Computed values

(101) surface of α-cristobalite SiO2 with 4.9 Q³ silanols/nm², band of the Si-O stretch of O bonded to Mo and Si (one mode per cell) at the reacting site after the step O-H* + Mo(NtBu)2(NMe2)2 → O-Mo(NtBu)2(NMe2)* + HNMe2, computational cell 1.6 nm² in area
functional: PBEsol
remark: not checked against measurements; the product may have lower forms
absolute IR intensity A per cell (E-field perpendicular to the surface): 310 km/mol